Within r2SCAN ΔSCF on r2SCAN+rVV10 geometries, a surface Ti atom (bonded to H and 5 N; 0.1 Å above the adsorbate-free surface's top heavy atom) beside reacted tBuCOOH (split into C5H9O2 (on Ti) and H (on Ti)) on bare TiN(100) (coverage 0.86 per nm²) (remark: its lab check passed, but had no case like this; other products may be lower) is found to have a core-level Ti 2p3/2 binding-energy shift (relative to the substrate's own line) of 0.29 eV, an initial-state part of the Ti 2p3/2 shift (relative to the substrate's own line) of 0.22 eV and a final-state (screening) part of the Ti 2p3/2 shift (relative to the substrate's own line) of 0.07 eV.